Simulation summary

Ni2Se3(10-11) slab (space group R-3c), t_film = 5.0 Å by AM05 => work function φ 5.0 eV
HfZr3O (space group R-3m), Se replacing O (Se_O), 1 in every 7 substituted by HSE06 (remark: doubtful: it includes the strain energy of another functional's geometry) => substitutional energy 3.8 eV
Mo2W2Pd7Pt (space group Pmm2) by r2SCAN => mean atomic volume 15 Å^3/atom
AgInGeO4(100) slab (space group I-4), t_film = 10.8 Å by SevenNet-l3i5 (machine-learned potential) => surface energy 0.6 J/m^2
TaNbW2 (space group F-43m), Ti substituting for Nb, 1 in 8 by r2SCAN => electronic DOS in a window of about ±0.4 eV centered on the Fermi energy 0.730 states/eV per atom
CdHg2ZnS4 (space group I-42m), (100) surface, 14.3 Å film by r2SCAN => electron affinity χ 5.6 eV
Ti2Ni2Ga (space group P4/mbm), neutral Ti-on-Ga antisite (Ti_Ga), 30 atoms/cell by r2SCAN => electronic DOS in a window of about ±0.4 eV centered on the Fermi energy 0.720 states/eV per atom
Pb2Si2GeC3 (space group Amm2) by r2SCAN (remark: doubtful: the cell and its end members may not have kept one structure) => mixing energy relative to PbSiGe2 and PbSiC2 in the Amm2 structure 57.99 meV/atom